DFT-r2SCAN gives monoclinic MgSiAsP (space group Cc, no. 9) (ordered P1 structure with 67% unlike-atom pairs) a total-energy difference E − E(ordered I212121) of -2.718 meV per atom. DFT-HSE06 gives orthorhombic silver palladium oxide (Ag2PdO2) (space group Immm, no. 71) ((010) plane strained biaxially by +2%) a computed minimum vertical band gap of 2.262 eV.